Computed values

a bilayer of α-In2Se3-type Al2Se3 (fourfold side up) on α-In2Se3-type Al2Se3 (fourfold side down) in AbBcA BaCcB stacking, sites lettered from the bottom, anions in capitals by LDA (remark: not checked against measurements) => vacuum-aligned VBM (upper-side vacuum) -4.761 eV, conduction-band minimum (CBM) measured from the upper-surface vacuum level -3.343 eV
a bilayer of GaSe-type Ga2SSe (Se-Ga-Ga-S from the bottom) on GaS in AbbA CbbC stacking, sites lettered from the bottom, anions in capitals, strained to a common lattice by HSE06 on r2SCAN+rVV10 geometries (remark: not checked against measurements) => E_VBM − E_vac (top-side vacuum, k at 0.17 of Γ→K) -6.512 eV, contribution of layer 1 from the bottom to the valence band maximum 37 %, contribution of layer 2 from the bottom to the valence band maximum 63 %, E_CBM at M w.r.t. the vacuum above the top surface -3.838 eV, CBM weight on layer 1 from the bottom 92 %, CBM weight on layer 2 from the bottom 8 %